Computed values

Formula	Case	Functional	Remark	Arrhenius activation energy of the reaction from the adsorbed state (250 °C) [eV]	Log10 of the prefactor of the reaction from the adsorbed state in s⁻¹ (250 °C)	Log10 of the rate constant of the reaction from the adsorbed state in s⁻¹ (250 °C)	Log10 of the reverse rate constant in s⁻¹ (250 °C)	Log10 of the reaction probability per collision (250 °C)
amorphous SiO2 with 4.1 OH per nm²	reaction [C4H12NSi]* + Ru(dmbd)(CO)3 → [C4H12NSi]Ru(dmbd)(CO)2* + CO (Ru(dmbd)(CO)3 = tricarbonyl(2,3-dimethylbutadiene)ruthenium) at a full inhibitor layer of bis(dimethylamino)dimethylsilane (bound by SiMe2(NMe2)2 + H* → SiC4H12N* + C2H7N; 2.1 per nm²), less one molecule per cell,, 1.45 nm² cell, gas at 10 Pa	transition-state theory on r2SCAN+rVV10	not checked against measurements; a higher saddle may lie on the way; an unconfirmed saddle; one patch of a glass that a learned potential made; the reference layer relaxed to a lower form; the slab has a lower form; with estimated vibrations	1.90	11.1	-7.3	8.0	-20.6